When a two-dimensional (2D) nanosheet of Zr<sub>2</sub>NbSe<sub>6</sub> (zirconium niobium selenide) (C2/m) (layer count 1) is calculated with r2SCAN+SOC, the DOS near E<sub>F</sub> (about ±0.2 eV) is 0.367 states/eV per atom.
When a (010) film of Ca3YZr2N6 (about 10 Å thick ({11-20} on the underlying hexagonal axes)) is calculated with r2SCAN meta-GGA, the DOS near E<sub>F</sub> (about ±0.2 eV) is 0.593 states/eV per atom.
We ran r2SCAN meta-GGA on intermetallic YNiAl<sub>2</sub>(100) surface (Cmmm) (8.3 Å thick film) and found that its DOS near E<sub>F</sub> (about ±0.2 eV) is 0.709 states/eV per atom.
We ran r2SCAN meta-GGA on intermetallic LaZnAl(110) surface (C2/m) (11.8 Å thick film) and found that its DOS near E<sub>F</sub> (about ±0.2 eV) is 0.589 states/eV per atom.
When the (11-20) surface of MoRu4Co (P-6m2) (8.1 Å film) is calculated with r2SCAN meta-GGA, the DOS near E<sub>F</sub> (about ±0.2 eV) is 1.025 states/eV per atom, the spin polarisation near the Fermi level is 1.44 % and the maximum spin magnetic moment on a single atom is 2.111 μB.
When intermetallic NiCu<sub>5</sub> (P-3m1) is calculated with HSE12s, the DOS near E<sub>F</sub> (about ±0.2 eV) is 0.215 states/eV per atom, the spin polarisation near the Fermi level is -1.40 % and the maximum spin magnetic moment on a single atom is 1.237 μB.
When intermetallic Ca<sub>8</sub>Mg<sub>2</sub>Rh(001) surface (C2/m) (6.7 Å thick film) is calculated with r2SCAN-L, the DOS near E<sub>F</sub> (about ±0.2 eV) is 1.030 states/eV per atom.
We ran HISS on intermetallic CaSc<sub>2</sub>Pd<sub>2</sub> (P4/mbm) (remark: doubtful) and found that its DOS near E<sub>F</sub> (about ±0.2 eV) is 0.472 states/eV per atom.
We ran HSE06 hybrid DFT on intermetallic YCuBi2 (No. 129) (remark: doubtful) and found that its DOS near E<sub>F</sub> (about ±0.2 eV) is 0.276 states/eV per atom.
We ran GGA-PBEsol on intermetallic CrCo<sub>5</sub> (Amm2) (remark: doubtful) and found that its DOS near E<sub>F</sub> (about ±0.2 eV) is 1.129 states/eV per atom, its spin polarisation near the Fermi level is -13.71 %, its VRH shear modulus G is 135.0 GPa, its Young's modulus (Voigt–Reuss–Hill average) is 342.1 GPa, its maximum spin magnetic moment on a single atom is 1.388 μB and its Poisson's ratio from the Hill-averaged bulk and shear moduli is 0.267.
We ran GGA-PBEsol on Pd<sub>8</sub>SbSe<sub>2</sub>(100) surface (C2/m) (20.9 Å thick film) and found that its DOS near E<sub>F</sub> (about ±0.2 eV) is 0.481 states/eV per atom.
We ran rVV10 on a two-dimensional (2D) nanosheet of PtPdTe<sub>3</sub>S (P3m1) (layer count 1) (remark: doubtful: the average over energy may be far from the value at the Fermi level itself, and can even change the other way) and found that its DOS near E<sub>F</sub> (about ±0.2 eV) is 0.597 states/eV per atom.
We ran GGA-PBEsol on intermetallic Mg<sub>6</sub>PtAg<sub>2</sub> (P-3m1) and found that its DOS near E<sub>F</sub> (about ±0.2 eV) is 0.293 states/eV per atom.
We ran HSE06 hybrid DFT on intermetallic Ca<sub>4</sub>Mg (I4/m) and found that its DOS near E<sub>F</sub> (about ±0.2 eV) is 0.884 states/eV per atom.
When a (001) slab of HfTaSi (hafnium tantalum silicide) (thickness ≈ 7 Å, indices referred to the ordered cell, Zr substituted for the outermost Hf) is calculated with TM, the DOS near E<sub>F</sub> (about ±0.2 eV) is 0.711 states/eV per atom.
We ran DFT-LDA on a two-dimensional (2D) nanosheet of SiTe (R-3m) (2 ML) and found that its DOS near E<sub>F</sub> (about ±0.2 eV) is 0.134 states/eV per atom.
We ran r2SCAN meta-GGA on a (100) slab of intermetallic Nb<sub>8</sub>V<sub>2</sub>Mo (thickness ≈ 8 Å, indices referred to the ordered cell, W substituted for the outermost V) (remark: doubtful) and found that its DOS near E<sub>F</sub> (about ±0.2 eV) is 0.949 states/eV per atom.
When a (11-20)-oriented surface of Mg<sub>4</sub>Pt<sub>2</sub>GaSi (magnesium platinum gallium silicide) (P-6m2) (10.8 Å thick film) is calculated with HSE06 hybrid DFT, the DOS near E<sub>F</sub> (about ±0.2 eV) is 0.218 states/eV per atom.
When intermetallic Co<sub>2</sub>PtAl<sub>3</sub>(101) surface (P4/mmm) (10.7 Å thick film) is calculated with r2SCAN meta-GGA, the DOS near E<sub>F</sub> (about ±0.2 eV) is 0.446 states/eV per atom.
We ran vdW-DF3-opt2 on a (001) slab of Mo (about 8 Å thick, with tungsten in place of the outermost molybdenum) and found that its DOS near E<sub>F</sub> (about ±0.2 eV) is 0.913 states/eV per atom.
When a sheet of VPtS2Se2 (C2/m) (1 layer) is calculated with r2SCAN+D3(BJ), the DOS near E<sub>F</sub> (about ±0.2 eV) is 0.244 states/eV per atom, the spin polarisation near the Fermi level is 71.37 % and the maximum spin magnetic moment on a single atom is 1.207 μB.
When the (11-20) surface of HfAuIn (P-6m2) (4.7 Å film) is calculated with GGA-PBEsol (remark: doubtful), the DOS near E<sub>F</sub> (about ±0.2 eV) is 1.057 states/eV per atom.
When intermetallic TiMnRhCo(110) surface (F-43m) (6.3 Å thick film) is calculated with AM05, the DOS near E<sub>F</sub> (about ±0.2 eV) is 0.818 states/eV per atom, the spin polarisation near the Fermi level is 4.63 % and the maximum spin magnetic moment on a single atom is 3.799 μB.
We ran HSE06 hybrid DFT on intermetallic Mg<sub>5</sub>In(10-10) surface (R32) (6.3 Å thick film) (remark: doubtful) and found that its DOS near E<sub>F</sub> (about ±0.2 eV) is 0.423 states/eV per atom.